First-principles data

Compound; Space group; Functional; ⟨d_NN⟩ (Pb site, 7-fold coordination) [Å]
PbAg2SiSTe3; Cm; hybrid DFT (HSE06); 3.524